Calculated properties

Calculations on Ca4BiTe2Br (Cmme) with r2SCANh yield a calculated VBM–CBM gap of 1.15 eV. Calculations on In2Ga2GeO8 (C2/m) with DFT-r2SCAN yield an average electron effective mass of 0.25 mₑ.